Computed values

formula; system; theory; remark; result
near-interfacial O vacancy in the Al2O3/InP(001) heterostructure (In-terminated substrate); 0.1 Å into the amorphous Al2O3 from interface 1, the upper cation-terminated (001) face of InP against Al2O3; HISS; "one site in one model; a metastable level in HSE06; includes a wider rearrangement of the stack; the same calculation in HSE06 missed its lab check"; ε(+1/0) − E_VBM, InP 0.39 eV
P vacancy near the interface of coherently strained In0.5Ga0.5As on InP(001); depth 5.2 Å in InP from interface 1, 4 In nearest neighbours; hybrid DFT (HSE06); "one site in one model; one charge is only metastable; this method missed its lab check"; "ε(+3/+1) − E_VBM, InP 0.22 eV; distance below the InP CBM of the Fermi level at which charge states +3 and +1 have equal formation energy 1.10 eV; ε(+2/+1) − E_VBM, In0.5Ga0.5As -0.44 eV; distance below the In0.5Ga0.5As CBM of the Fermi level at which charge states +2 and +1 have equal formation energy 0.95 eV; ε(+2/+1) − E_VBM, InP 0.03 eV; distance below the InP CBM of the Fermi level at which charge states +2 and +1 have equal formation energy 1.30 eV"